Calculated properties

MoF6 on clean NiAl(110), not dissociated, surface concentration 1.08E14 cm-2 by r2SCAN+rVV10 (remark: partly dissociated, with a bond stretched by over 18%) => distortion energy of the surface on adsorption 0.55 eV, E_def(adsorbate) 6.02 eV, interaction term of the adsorption energy, with adsorbate and surface in their deformed geometries -9.80 eV, Ec^nl contribution to E_ads -0.45 eV
solid Cr(CH2SiMe3)4 (CH2SiMe3 has SMILES C[Si](C)(C)[CH2-]), molecular crystal, space group C2/c, 2 formula units per primitive cell, an ordered model of a disordered crystal by r2SCAN-D4//rev-vdW-DF2 (remark: the same calculation in rev-vdW-DF2 missed its lab check on differences between like compounds) => static sublimation energy without vibrational contributions 92.7 kJ/mol, Δ_subH at 298 K (approximated by static Δ_subE − 2RT) 87.7 kJ/mol, D4 vdW part of the vibrationless sublimation energy 87.4 kJ/mol
a-InGaZnO (In:Ga:Zn = 4:1:1), Ga atom (with a share of the trapped electrons; neighbours O at 1.83, 1.87 and 1.93 Å; nearest metal Zn at 2.74 Å; 1.57 Å from the defect) at an O vacancy (charge 0; the missing O was bonded to 1 In, 1 Ga and 2 Zn; nearest metals Ga at 1.6 Å, In at 1.7 Å, Zn at 2.4 Å, Zn at 2.5 Å and Zn at 3.5 Å) by DFT-r2SCAN (remark: a learned potential made the glass) => sphere-projected s population difference for the same atom (defective minus defect-free) 0.07
aqueous speciation reaction [Si(OH)4] + C4H6O6 = [Si(C4H5O6)(OH)3] + H2O, ligand, in any protonation state: L-tartrate by r2SCAN-D4/SMD//B3LYP-D4 with 12 explicit outer waters (remark: not checked against measurements, and ωB97M-V/SMD's mean absolute error on binding constants is 1.8 log units) => logarithmic equilibrium constant log K at 25 °C -0.2
the aqueous conversion of [GaCl3(H2O)] (tetrahedral, singlet) to [GaCl3(H2O)2] (trigonal bipyramidal, singlet), balanced by liquid water by r2SCAN-D4/SMD//B3LYP-D4 with no outer waters (remark: not checked against measurements) => standard-state Gibbs free energy change (25 °C) 5.5 kJ/mol
P21/c ZrO2 co-doped with 6.25% Y and 3.12% Ce on the cation sublattice, charge-compensated by vacancies on 1.56% of O sites, no applied stress, one SQS realization with cell contents Zr29Y2CeO63 by DFT-HSE06 (remark: not checked against measurements) => smallest pseudocubic lattice constant 5.178 angstrom, intermediate edge length of the pseudocubic cell 5.217 angstrom, length of the longest pseudocubic cell edge 5.340 angstrom
surface reaction IrF6* + Si* ⟶ IrF5* + SiF* on the Ir(211) slab by rev-vdW-DF2 (remark: this method puts whole depositions too far uphill) => reaction energy E_rxn, non-interacting separate adsorbates -2.77 eV
Hf atom occupying an Ta site in amorphous TaN, average over sites by DFT-r2SCAN (remark: not checked against measurements; a learned potential made the glass) => substitutional formation energy referenced to bulk Hf and bulk Ta -0.99 eV